Computed values

SnPbTe2 (P4/nmm), neutral Pb-on-Te antisite (next to 5 Pb and 1 Sn), 32-atom cell, from the pure elements / PET-OMat-S (machine-learned potential) / defect formation energy 1.90 eV
Mg2Sc (P63/mmc) / LAK / DOS within ~0.4 eV of EF 0.914 states/eV per atom
rhombohedral Pb1 S1 Sn1 Te1 (R3m, rhombohedral), (112̄0) facet, 6.5 Å film / WC / ionization potential 4.41 eV
MgAl2N2 (R-3m), (11-20) surface, 6.1 Å film / LDA / electron affinity χ 3.20 eV